crystal  symmetry  system  functional  remark  surface energy σ [J m-2]
(11-20)-oriented Ti₄C₃Bi surface  R-3m  film thickness 6.3 Å  mBEEF  doubtful: it includes the strain energy of another functional's geometry  2.24
(100)-oriented PtNi₂Cu₅ surface  I4/mmm  film thickness 3.6 Å  EAM (force field)  -  1.94
(11-20)-oriented Zr₄AuGaN₂ surface  P-6m2  film thickness 4.9 Å  DFT-HSE06  doubtful: it includes the strain energy of another functional's geometry  1.79
(100)-oriented H₂MnOCl₂ surface  Pnma  film thickness 8.9 Å  DFT-HSE06  -  0.18
(100)-oriented ThPt₂B₂C surface  I4/mmm  film thickness 5.7 Å  DFT-HSE06  doubtful: it includes the strain energy of another functional's geometry  2.20
(100)-oriented PtNi₈ surface  I4/mmm  film thickness 3.7 Å  DFT-PBEsol  -  2.55
(10-10)-oriented ordered YPt₂In₀.₅Ga₀.₅ surface  P-3m1  film thickness 3.8 Å  HISS+SOC  doubtful: it includes the strain energy of another functional's geometry  1.93
(010)-oriented AuAsTe surface  P-1  film thickness 10.7 Å  rev-vdW-DF2  doubtful: it includes the strain energy of another functional's geometry  0.27
Ti8Nb  I4/mmm  (110) surface, 18.4 Å film  PET-OMAD-S (machine-learned potential)  -  1.56
(110)-oriented YScInAl surface  F-43m  film thickness 7.5 Å  MACE-MPA-0 (machine-learned potential)  -  0.96
(10-10)-oriented β-Na₂ThF₆ surface  -  film thickness 10.4 Å  OFR2  doubtful: it includes the strain energy of another functional's geometry  0.32
Ti5Ru4Zn  P4/mmm  (101) surface, 9.0 Å film  HISS  doubtful: it includes the strain energy of another functional's geometry  3.05
(10-10)-oriented hexagonal cadmium selenide surface  -  film thickness 7.5 Å  DFT-PBEsol  -  0.29
(100)-oriented MnAuO₃ surface  P2₁/m  film thickness 8.9 Å  DFT-PBEsol  not the ground state; doubtful  0.84
(100)-oriented NaAlSe₂ surface  I4/mcm  film thickness 11.3 Å  SevenNet-l3i5 (machine-learned potential)  -  0.11
(100)-oriented marcasite iron disulfide surface  -  film thickness 6.6 Å  SevenNet-0 (machine-learned potential)  -  1.69